Computed values

Rb2Sr(CO3)2 (R-3m) by r²SCAN => net magnetization 0.00 μB/atom